Within r2SCAN, KCuTiS3 (Pnma) is found to have a theoretical Kane energy EP of the lowest direct interband transition of 0.00 eV.

Within r2SCAN, CaAs2O6 (P-31m) is found to have a theoretical Kane energy EP of the lowest direct interband transition of 0.67 eV.

Within r2SCAN, LiSiC2 (P-3m1) (gap: HSE06, wavelength: 589, thickness: 500) is found to have a theoretical Kane energy EP of the lowest direct interband transition of 5.43 eV.

Na3Hg6Sn4F23 (P1) was studied in r2SCAN, where its theoretical Kane energy EP of the lowest direct interband transition equals 1.48 eV.

Within r²SCAN+rVV10, RbAuBrCl2 (C2/m) is found to have a theoretical Kane energy EP of the lowest direct interband transition of 2.42 eV.

Within r²SCAN+rVV10, Li11Ta3O9F4 (Cm) is found to have a theoretical Kane energy EP of the lowest direct interband transition of 0.09 eV.

indium oxybromide (Pmmn) was studied in r²SCAN+rVV10, where its theoretical Kane energy EP of the lowest direct interband transition equals 2.36 eV and its theoretical energy of the absorption threshold above the fundamental gap equals 0.27 eV.

Within r²SCAN+rVV10, In2ZrBr6 (R-3) is found to have a theoretical Kane energy EP of the lowest direct interband transition of 0.32 eV.

Within r2SCAN, BaNb6O16 (Amm2) is found to have a theoretical Kane energy EP of the lowest direct interband transition of 0.01 eV.

Within r2SCAN, Na13C4F12 (P4/mmm) is found to have a theoretical Kane energy EP of the lowest direct interband transition of 0.00 eV.

ThHf3O8 (P-42m) was studied in r2SCAN, where its theoretical Kane energy EP of the lowest direct interband transition equals 0.03 eV.

Within r2SCAN, TiSnO4 (Cmmm) is found to have a theoretical Kane energy EP of the lowest direct interband transition of 0.00 eV.